PdF₄ (palladium tetrafluoride) (Fdd2, No. 43); r2SCAN meta-GGA; elastic constant (C11): 74.4 GPa; elastic constant (C12): 51.1 GPa; elastic constant (C13): 22.0 GPa; elastic constant (C22): 96.0 GPa; elastic constant (C23): 32.4 GPa; elastic constant (C33): 35.4 GPa
Mg2Cd2TeSe3 (C2); r2SCAN+rVV10 and r2SCAN; elastic constant (C46): 0.0 GPa
In₂Li₂GeSe₆ (Cc, No. 9); r2SCAN+rVV10 and r2SCAN; elastic constant (C11): 49.7 GPa; elastic constant (C12): 21.5 GPa; elastic constant (C13): 14.6 GPa; elastic constant (C22): 38.7 GPa; elastic constant (C23): 14.4 GPa; elastic constant (C33): 59.1 GPa
LaCsP₄O₁₂ (P2₁, No. 4); r2SCAN meta-GGA; elastic constant (C11): 88.4 GPa; elastic constant (C12): 32.2 GPa; elastic constant (C13): 25.2 GPa; elastic constant (C22): 79.5 GPa; elastic constant (C23): 30.7 GPa; elastic constant (C33): 70.2 GPa
GaMg₂CuS₄ (I4̄2m, No. 121); r2SCAN meta-GGA; elastic constant (C11): 89.5 GPa; elastic constant (C12): 59.9 GPa; elastic constant (C13): 59.2 GPa; elastic constant (C33): 96.3 GPa; elastic constant (C44): 34.9 GPa; elastic constant (C66): 42.1 GPa
NbCa₇Si₄O₁₇F (Pc, No. 7); r2SCAN meta-GGA; elastic constant (C11): 197 GPa; elastic constant (C12): 71.0 GPa; elastic constant (C13): 61.8 GPa; elastic constant (C22): 176 GPa; elastic constant (C23): 63.0 GPa; elastic constant (C33): 160 GPa
InLaGeS₄ (P2₁, No. 4); r2SCAN+rVV10 and r2SCAN; elastic constant (C44): 10.6 GPa; elastic constant (C55): 16.8 GPa; elastic constant (C66): 13.7 GPa; elastic constant (C15): -11.8 GPa; elastic constant (C25): 0.3 GPa; elastic constant (C35): 3.1 GPa
Li₅Rb₂B₇O₁₄ (Ama2, No. 40); r2SCAN meta-GGA; elastic constant (C11): 45.9 GPa; elastic constant (C12): 10.7 GPa; elastic constant (C13): 10.5 GPa; elastic constant (C22): 130 GPa; elastic constant (C23): 26.5 GPa; elastic constant (C33): 181 GPa